Calculated properties

When V3Ag2(110) (space group I4/mmm, tetragonal) (4.2 Å film) is calculated with DFT-HSE06 (remark: doubtful: it includes the strain energy of another functional's geometry), the surface energy is 1.63 J/m². We ran DFT-HSE06 on Na3FeSiCO7 (space group P21/m, monoclinic) (remark: not the ground state) and found that its calculated band gap is 3.67 eV. When Ta substituting for Ti in B11 TiAg (space group P4/nmm) (1 in 16) is calculated with DFT-HSE06, the substitution energy is 0.52 eV. We ran SCAN+rVV10 on TiMo3S2Se6 (space group Cm, monoclinic) and found that its density of states within about 0.4 eV of the Fermi level is 0.290 states/eV per atom. When A15 Nb3Au is calculated with PBEsol+DMFT, the largest lasting moment of a d shell in the paramagnet is 0.208 μB and the largest instantaneous moment of a d shell is 1.757 μB. When a neutral Cu interstitial in KHO (space group P21/c) (24-atom cell, from the pure elements) is calculated with mBEEF (remark: doubtful: it includes the strain energy of another functional's geometry), the formation energy is 3.77 eV. When Ba2SrCaSe3S (space group Pm) is calculated with DFT-PBEsol, the bulk modulus is 45 GPa. We ran PET-OMAD-S (machine-learned potential) on Sr4As2Te (space group Fd-3m) and found that its elastic constant C11 is 28.66 GPa, its elastic constant C12 is 28.44 GPa and its elastic constant C44 is 5.95 GPa. We ran DFT-HSE06 on Co2Pt2Cu (space group Imm2) (remark: doubtful: it includes the strain energy of another functional's geometry) and found that its formation energy is -0.16 eV per atom. We ran PET-OMat-S (machine-learned potential) on Al incorporated on the Sc sublattice (site 3 of 3) in Sc5InN6 (space group P2/m, monoclinic) (1 in 10) and found that its substitution energy is 2.18 eV. We ran mTASK on La incorporated on the Sr sublattice in double perovskite Sr2CoNbO6 (space group Fm-3m, cubic) (1 in 8) (remark: doubtful: the cells may be in different spin or electronic states, so their differences needn't come from the stated change) and found that its net spin moment of the cell is 15 μB. We ran MACE-MPA-0+D3(BJ) (machine-learned potential) on the (100) surface of Hg2ZnO3 (space group Cmc21) (15.8 Å film) and found that its surface energy is 0.57 J/m². We ran rev-vdW-DF2 on a nanosheet of titanium dichloride (space group Fmm2, orthorhombic) (3 layers) and found that its cleavage energy is 0.28 J/m². We ran LAK on Li2RaGeSe4 (space group I-42m, tetragonal) and found that its hole mass (harmonic mean over directions) is 0.892 m_e. When the (100) surface of Sr4PbSe5 (space group I4/m) (4.9 Å film) is calculated with DFT-HSE06, the calculated smallest direct gap is 1.551 eV. When MgLu2TiO6 (space group P21/c) is calculated with HSE03, the calculated smallest direct gap is 4.976 eV.